First-principles data

- Pu5AsS4 [I4/m, #87]: DFT (r2SCAN) volume per atom 24 Å³/atom
- luzonite-type Ga3InAs4: HSE06+D3 calculated E_gap 1.2 eV [experiment: In0.25Ga0.75As (alloy, F-43m): band gap 1.18 eV (film, strained on GaAs, optical measurement)]
- InNi2Sc [Fm-3m, #225]: DFT (r2SCAN) B0 133 GPa
- rock-salt calcium sulfide [Fm-3m, #225]: hybrid DFT (HSE06) calculated min. direct gap 4.32 eV [experiment: smallest direct gap 5.3 eV]
- Rh3CeB [Pm-3m, #221], (211)-oriented surface: r2SCAN+rVV10 γ_surf 2.4 J m⁻²
- In3Ni2Y3 [P-62m, #189], (11-20)-oriented surface, NSP calculation: DFT (r2SCAN) γ_surf 1.2 J m⁻²
- In2MgGeN4 [I-42m, #121], phosphorus interstitial (P(i)): DFT (r2SCAN) (remark: may include the filling of a band, with the framework broken) P binding energy (one added atom) -4.28 eV
- OsY2 [Pnma, #62]: DFT (r2SCAN) net magnetic moment μ 0.0 μ_B/atom
- Zr5Hf3N8 [R-3m, #166]: hybrid DFT (HSE06) calculated E_gap 0.0 eV
- Au3GaN20O56 [P-1, #2], (11-1)-oriented surface: r2SCAN+rVV10 γ_surf 0.3 J m⁻²
- Sb3S2 [C2/m, #12]: r2SCAN+D4 volume per atom 27 Å³/atom
- Zr3ScO [Pm-3m, #221], (100)-oriented surface: DFT (r2SCAN) γ_surf 1.4 J m⁻²